crystal; space group; case; theory; remark; result
MgAuAg; I4mm; -; PBEsol+SOC; -; near-Fermi-level density of states (DOS, window half-width ≈ 0.2 eV) 0.300 states/eV per atom
MgNi2; Fd-3m; -; SCAN+rVV10; -; near-Fermi-level density of states (DOS, window half-width ≈ 0.2 eV) 0.903 states/eV per atom
Y3Co2Zn4; P-6; -; AM05; -; near-Fermi-level density of states (DOS, window half-width ≈ 0.2 eV) 0.793 states/eV per atom
Co4RhNi; P-6m2; -; DFT-PBEsol; -; "near-Fermi-level density of states (DOS, window half-width ≈ 0.2 eV) 1.014 states/eV per atom; spin polarization ratio near the Fermi energy -27.70 %; largest single-site spin moment (m_max) 1.705 μ_B; MAE (positive for easy axis) 0.041 meV atom⁻¹; K_MCA (> 0 for an easy axis) 0.592 MJ/m³; μ_orb of the most magnetic element 0.075 μ_B"
Ru2CoAl3; P4/mmm; -; DFT-r2SCAN; -; near-Fermi-level density of states (DOS, window half-width ≈ 0.2 eV) 0.617 states/eV per atom
Rb2WBr6; Fm-3m; -; DFT-r2SCAN; -; near-Fermi-level density of states (DOS, window half-width ≈ 0.2 eV) 1.229 states/eV per atom
HfPt2Se5Te; P3m1; -1.5% (0001) biaxial strain; DFT-HSE06; doubtful: the average over energy may be far from the value at the Fermi level itself, and can even change the other way; near-Fermi-level density of states (DOS, window half-width ≈ 0.2 eV) 0.073 states/eV per atom
Nb2CoNi3; Cmmm; -; DFT-r2SCAN; -; near-Fermi-level density of states (DOS, window half-width ≈ 0.2 eV) 1.040 states/eV per atom
Nb2PtCo3; R-3m; -; DFT-PBEsol; -; near-Fermi-level density of states (DOS, window half-width ≈ 0.2 eV) 1.488 states/eV per atom
CrWN2; Pmm2; -; DFT-PBEsol; -; "near-Fermi-level density of states (DOS, window half-width ≈ 0.2 eV) 0.610 states/eV per atom; average Fermi velocity 3.456 10⁵ m/s"
NbCo3Al2; P4/mmm; -; DFT-PBEsol; -; near-Fermi-level density of states (DOS, window half-width ≈ 0.2 eV) 0.528 states/eV per atom
Ta4InC2As; P-6m2; -; MS-B86bl; -; near-Fermi-level density of states (DOS, window half-width ≈ 0.2 eV) 0.365 states/eV per atom